Computed values

| formula | method | remark | Mo-Br distance in the transition state (breaking bond) [Å] | Br-H distance in the transition state (forming bond) [Å] | magnitude of the transition state's imaginary frequency (rigid slab) [cm-1] | net Bader charge on the adsorbate in the transition state [e] | zero-point correction to the forward barrier [eV] |
|---|---|---|---|---|---|---|---|
| the reaction MoO2Br2* + H* → MoO2Br* + HBr* on Mo/Si-terminated tetragonal MoSi2(110) | rev-vdW-DF2 | the saddle is mainly another motion than the bond's breaking | 4.29 | 1.49 | 410 | -0.94 | -0.03 |